DFT results

KBaFeO3 (#64)
functional: r2SCAN+U
hole effective mass along b: 13 m_e
hole mass along the a-axis: 15 m_e
effective mass of holes in the c direction: 15 m_e

C13H16N2S (P-1)
functional: r2SCAN+rVV10
effective hole mass along a direction tilted 5° from the c axis: 3.5 m_e
effective mass of holes at 13° to the ac-plane normal: 9.9 m_e
hole mass 15° off the a-axis: 33 m_e

Tl2YNpO8 (Cmmm)
functional: DFT-r2SCAN
hole mass along the a-axis: 0.45 m_e
effective mass of holes in the c direction: 1.7 m_e
hole effective mass along b: 8.5 m_e

vanadium(III) metaphosphate (#9)
functional: r2SCAN+U
hole effective mass at 5° from the a* axis: 4.8 m_e
effective hole mass along a direction tilted 5° from the c axis: 37 m_e

GdAt2Cl (#12)
functional: r2SCAN+rVV10
effective hole mass 2° away from the [101] direction: 0.50 m_e
hole effective mass along b: 1.8 m_e
effective hole mass 3° away from the [10−1] direction: 2.0 m_e

KSrB5O9 (#14)
functional: DFT-r2SCAN
effective hole mass along a direction tilted 4° from the c axis: 4.2 m_e
hole effective mass along b: 7.2 m_e
hole effective mass at 4° from the a* axis: 16 m_e

NaLiCdF4 (#74)
functional: DFT-r2SCAN
effective mass of holes in the c direction: 2.6 m_e
hole effective mass along b: 5.1 m_e
hole mass along the a-axis: 8.0 m_e

K3As2Br9 (P-3m1)
functional: r2SCAN+rVV10
m* of holes parallel to the (001) plane: 2.3 m_e
effective mass of holes in the c direction: 0.48 m_e

Fr2SiS4 (#12)
functional: r2SCAN+rVV10
hole effective mass along b: 0.69 m_e
hole mass 2° off the a-axis: 3.5 m_e
mh at 2° to the (001) plane normal: 20 m_e

Rb2Na2TeSe (#99)
functional: r2SCAN+rVV10
m* of holes parallel to the (001) plane: 1.1 m_e
effective mass of holes in the c direction: 20 m_e

NiAlAtO6 (#102)
functional: r2SCAN+U
m* of holes parallel to the (001) plane: 13 m_e
effective mass of holes in the c direction: 7.6 m_e

NiCl2F2 (#127)
functional: r2SCAN+U+rVV10
m* of holes parallel to the (001) plane: 0.68 m_e

BaSrZnP2 (Cmc21)
functional: r2SCAN+rVV10
hole mass along the a-axis: 0.25 m_e
hole effective mass along b: 0.78 m_e
effective mass of holes in the c direction: 1.2 m_e

SrLa2HfO6 (#146)
functional: DFT-r2SCAN
m* of holes parallel to the (001) plane: 2.4 m_e
effective mass of holes in the c direction: 6.8 m_e

RbNa2Ag3As2 (#166)
functional: r2SCAN+rVV10
m* of holes parallel to the (001) plane: 0.34 m_e
effective mass of holes in the c direction: 0.83 m_e

NaTlTiCl6 (P312)
functional: r2SCAN+rVV10
m* of holes parallel to the (001) plane: 0.75 m_e
effective mass of holes in the c direction: 0.80 m_e

Ag3(NO3)2(SCN) (#2)
functional: DFT-r2SCAN
effective hole mass 4° away from the [1−10] direction: 1.0 m_e
effective hole mass 10° away from the [10−1] direction: 2.9 m_e
effective hole mass 4° away from the [111] direction: 7.4 m_e

VS3 (#11)
functional: r2SCAN+rVV10
effective hole mass along the ab-plane normal: 1.3 m_e
hole effective mass along b: 1.4 m_e
hole mass along the a-axis: 4.6 m_e

Cd(NH2)I (Pmma)
functional: r2SCAN+rVV10
hole mass along the a-axis: 0.43 m_e
hole effective mass along b: 0.75 m_e
effective mass of holes in the c direction: 4.0 m_e

Ba2Mg12Sn7 (#147)
functional: DFT-r2SCAN
m* of holes parallel to the (001) plane: 0.64 m_e
effective mass of holes in the c direction: 0.14 m_e

Cu2ZrSeS2 (#12)
functional: DFT-r2SCAN
hole effective mass along b: 0.40 m_e
effective hole mass 10° away from the [101] direction: 2.0 m_e
effective hole mass along a direction tilted 25° from the c axis: 4.9 m_e

GaUCl5 (#15)
functional: r2SCAN+U
hole effective mass at 20° from the a* axis: 2.7 m_e
effective hole mass along a direction tilted 20° from the c axis: 3.5 m_e
hole effective mass along b: 7.3 m_e

NaLi2ICl6 (#1)
functional: r2SCAN+rVV10
hole effective mass at 24° from the a* axis: 1.7 m_e
effective hole mass 8° away from the [111] direction: 6.3 m_e
effective hole mass 20° away from the [01−1] direction: 17 m_e

Ca4SiN4 (#14)
functional: DFT-r2SCAN
effective hole mass along a direction tilted 13° from the c axis: 3.2 m_e
hole effective mass at 13° from the a* axis: 8.2 m_e
hole effective mass along b: 8.9 m_e

PmTb4N5 (#87)
functional: DFT-r2SCAN
m* of holes parallel to the (001) plane: 0.47 m_e
effective mass of holes in the c direction: 0.48 m_e

InUBr5 (#15)
functional: r2SCAN+U
hole effective mass along b: 1.5 m_e
effective hole mass 5° away from the [101] direction: 1.7 m_e
effective hole mass 12° away from the [10−1] direction: 7.3 m_e

Nb3AtBr7 (#156)
functional: r2SCAN+rVV10
m* of holes parallel to the (001) plane: 7.5 m_e
effective mass of holes in the c direction: 15 m_e

Ba5As2PO (#36)
functional: r2SCAN+rVV10
effective mass of holes in the c direction: 0.47 m_e
hole mass along the a-axis: 2.5 m_e
hole effective mass along b: 7.4 m_e

K3PtF7 (#127)
functional: DFT-r2SCAN
m* of holes parallel to the (001) plane: 12 m_e
effective mass of holes in the c direction: 22 m_e

Rb3TlNp2S6 (#12)
functional: r2SCAN+rVV10
effective mass of holes in the c direction: 1.3 m_e
hole effective mass along b: 1.6 m_e
effective hole mass mh along the reciprocal axis a*: 22 m_e

BiInSe3 (#36)
functional: r2SCAN+rVV10
hole mass along the a-axis: 0.43 m_e
effective mass of holes in the c direction: 0.60 m_e
hole effective mass along b: 1.4 m_e

Rb3Na(BO3)2 (#164)
functional: DFT-r2SCAN
m* of holes parallel to the (001) plane: 3.4 m_e